Computed values

According to r2SCAN meta-GGA, VCdLiO4 (Cmcm, no. 63) has a ρ_calc of 4.53 g/cc, an energy above the convex hull of competing phases of -10 meV atom⁻¹ and a cohesive energy of 4.91 eV/atom. At the DFT (PBEsol) level, a (10-1)-oriented surface of double perovskite TaScCa2O6 shows a specific surface energy of 1.28 J m⁻². At the HSE06 hybrid DFT level, La2C2Se (C2/c, no. 15) shows a ρ_calc of 5.83 g/cc and an energy above the convex hull of competing phases of -48 meV atom⁻¹. At the r2SCAN+D4 level, Bi2OS2 (P4/nmm, no. 129) shows a formation energy from the elements of -0.78 eV/atom. According to HSE06 hybrid DFT, TlHPO3 (P2_1/c, no. 14) has a calculated smallest direct gap of 4.51 eV, a ρ_calc of 4.83 g/cc and an energy above the convex hull of competing phases of 43 meV atom⁻¹. According to r2SCANh, Al32C16OSe8S7 (I-4, no. 82) has a formation energy from the elements of -0.68 eV/atom. At the r2SCANh level, Sn7MnO16 (R-3, no. 148) shows a formation energy from the elements of -1.74 eV/atom. According to r2SCAN meta-GGA, a neutral Ni vacancy in FeNiPt2 (P4/mmm) has a change in total supercell magnetisation on introducing a vacancy of -1.16 Bohr magnetons. At the the study of adsorption in HSE06 (starting from r2SCAN's structures) level, a (023)-oriented surface of Pd3Mg2Y3 (Cmcm, no. 63) shows a HSE06 adsorption energy of CH3 of 0.18 eV. According to r2SCAN meta-GGA, MgCaGe2O6 (C2/c, no. 15) has a B_0 of 106 GPa. At the DFT (PBEsol) level, a (100)-oriented surface of TaHf4ScGe4 (P4/m, no. 83) shows a workfunction of 3.55 eV. According to r2SCAN meta-GGA, Ce5Si3 (I4/mcm, no. 140) has a B_0 of 60 GPa. According to r2SCAN meta-GGA, a (14-50)-oriented surface of Al3Cu4 (R-3, no. 148) has a specific surface energy of 1.16 J m⁻². At the r2SCAN meta-GGA level, a (120)-oriented surface of BeZnO2 (Pna2_1, no. 33) shows a specific surface energy of 1.28 J m⁻². At the r2SCAN+rVV10 level, delta-Ni3Nb shows a net magnetic moment μ of 0.00 μB per atom. At the r2SCAN meta-GGA level, ZnAlSbTe (Pmn21) shows a shear modulus G of 28 GPa and a modulus of elasticity of 72 GPa. According to r2SCAN meta-GGA, a (010)-oriented surface of HgAg2GeTeS3 (Cm, no. 8) (remark: on (010), next to Ag, Hg and S) has a r2SCAN energy of H2 fragments coadsorbed on neighboring sites of 0.24 eV. At the r2SCAN+rVV10 level, InAuSr (Pnma, no. 62) shows an elongation of the equilibrium crystal shape of 1.08, a flatness of the equilibrium crystal habit of 1.1, a percentage area of the main crystallographic form in the equilibrium habit of 34 %, an area-weighted mean surface energy from the Wulff construction of 0.85 J m⁻², a formation energy ΔE_f for a 5 nm crystallite of -0.560 eV/atom and an equilibrium crystal shape (ECS) sphericity Ψ of 0.95. According to DFT (PBEsol), CuZrSiAs (P4/nmm, no. 129) has a shear modulus G of 85 GPa and a modulus of elasticity of 213 GPa. According to HSE06 hybrid DFT, Al2CuAgS4 (I-42m, no. 121) has a calculated energy gap of 2.60 eV. According to r2SCAN meta-GGA, the (100) surface of Fe9Co7 (Pm-3m) has a specific surface energy of 3.02 J m⁻². At the r2SCAN meta-GGA level, a (101)-oriented surface of IrYGe (Pnma, no. 62) shows a specific surface energy of 1.26 J m⁻². According to r2SCAN+rVV10, a (10-12)-oriented surface of GdLa2O3 (P-3m1, no. 164) has a workfunction of 2.57 eV. At the r2SCAN meta-GGA level, a (021)-oriented surface of GaNb3Si (Cmmm, no. 65) shows a workfunction of 4.20 eV. At the r2SCAN meta-GGA level, a (310)-oriented surface of Sn2Cu4Sr (I4/mcm, no. 140) (slab: large) shows a meta-GGA (r2SCAN) adsorption energy for *F of -2.757 eV. At the r2SCAN+rVV10 level, Bi3AsTe3 (P2_1/m, no. 11) shows a ρ_calc of 7.70 g/cc, an energy above the convex hull of competing phases of 73 meV atom⁻¹ and a cohesive energy of 2.73 eV/atom. According to r2SCAN meta-GGA, Co2Ce3Si4 (C2/m, no. 12) has a formation energy from the elements of -0.68 eV/atom. According to G0W0 with spin-orbit coupling, Sr2LuBiO6 (P21/c) has a calculated energy gap of 3.75 eV. At the r2SCAN with independent particles and HSE06's gap, at long wavelengths level, BaZn2O3 (Immm) (gap: HSE06, wavelength: 589, thickness: 500) shows an independent-particle refractive index in the long-wavelength limit of 2.00 and an independent-particle birefringence Δn in the long-wavelength limit of 0.011. At the r2SCAN+rVV10 level, AlGaSbAs (R3m, no. 160) shows a shear modulus G of 37 GPa and a modulus of elasticity of 93 GPa. At the r2SCAN+rVV10 level, FeAg8Sb7S8 (Cm, no. 8) shows a ρ_calc of 5.44 g/cc, an energy above the convex hull of competing phases of 162 meV atom⁻¹ and a cohesive energy of 3.14 eV/atom. At the HSE06+D3 level, In2SbAs (I-42d) shows a net magnetic moment μ of 0.00 μB per atom.